DFT results

Task: estimate the DFT-r2SCAN result for TbNiC2 (space group No. 38).
Answer: unscreened plasma energy of free electrons 3.22 eV, least unscreened plasma energy over polarisations 2.00 eV, lowest plasmon 15.88 eV, interband onset 0.40 eV, sunlight absorbed by an opaque piece 58 % and daylight through a 10 nm film 35 %

Q: What does DFT-r2SCAN give for La7Rh3 (space group No. 186)?
A: The volume is 29.4 Å³/atom.

Task: estimate the DFT-r2SCAN result for AgZnPO4 (space group P21/c).
Answer: mean electron mass 0.49 m_e

Q: What does r2SCAN+rVV10 give for FrZnSbTe3 (space group No. 63)?
A: The permittivity at 633 nm (ε1) is 12 and the permittivity at 633 nm (ε2) is 4.4.

Task: estimate the DFT-r2SCAN result for Y2FeRh4B4 (space group Fmmm).
Answer: elastic constant (C11) 405 GPa, elastic constant (C12) 100 GPa, elastic constant (C13) 105 GPa, elastic constant (C22) 290 GPa, elastic constant (C23) 149 GPa and elastic constant (C33) 390 GPa

Q: What does DFT-r2SCAN give for Hf2TiPd (space group P4/mmm)?
A: The states at Fermi level with spin-orbit coupling is 0.75 per eV per atom.

Task: estimate the DFT-r2SCAN result for Ba2Ni3CuSi2 (space group P3m1) (remark: metallic, and in good metals electrons carry most of the heat).
Answer: bulk over shear modulus 2.47, longitudinal sound speed 4.47 km/s, transverse sound speed 2.29 km/s, mean sound speed 2.57 km/s, Debye temperature 281 K and minimum lattice thermal conductivity 0.68 W/(m K)

Q: What does DFT-r2SCAN give for Li6TeO6 (space group No. 148)?
A: The calculated least direct gap is 4.10 eV and the calculated band gap with spin-orbit coupling is 3.90 eV.

Task: estimate the DFT-HSE06 result for BaSr2WO6 (space group No. 14).
Answer: calculated least direct gap 4.68 eV, calculated band gap with spin-orbit coupling 4.31 eV and calculated least direct gap with spin-orbit coupling 4.63 eV

Q: What does DFT-r2SCAN give for ThNbN3 (space group No. 63)?
A: The electron mass (along c) is 0.34 m_e, the electron mass (along b) is 1.2 m_e and the electron mass (along a) is 2.5 m_e.

Q: What does DFT-r2SCAN give for La4Pt (space group I4/m)?
A: The states at the Fermi level per eV per atom of its element (La 5d) is 0.71, the states at the Fermi level per eV per atom of its element (La 4f) is 0.080 and the states at the Fermi level per eV per atom of its element (Pt 5d) is 0.24.

Task: estimate the DFT-r2SCAN result for PbZrO3 (space group No. 38).
Answer: r2SCAN gap without the coupling 3.12 eV

Task: estimate the DFT-r2SCAN result for ZrRh5P (space group No. 123).
Answer: plasma frequency 4.84 eV, rms Fermi velocity 5.11 ×10⁵ m/s, resistivity times mean free path 11.9 ×10⁻¹⁶ Ω m², lowest plasma frequency 4.65 eV, highest plasma frequency 5.18 eV and resistivity times mean free path along best axis 11.0 ×10⁻¹⁶ Ω m²

Task: estimate the DFT-r2SCAN result for CaMgAg4 (space group No. 12).
Answer: energy of formation -0.15 eV/atom

Q: What does DFT-r2SCAN give for Cu2GeSe3 (space group Cc)?
A: The mean Bader basin volume (Cu) is 15.1 Å³, the mean Bader basin volume (Ge) is 17.0 Å³ and the mean Bader basin volume (Se) is 27.4 Å³.

Task: estimate the DFT-r2SCAN result for LiSr2TcN4 (space group P21/m).
Answer: distance to the next valence band 0.21 eV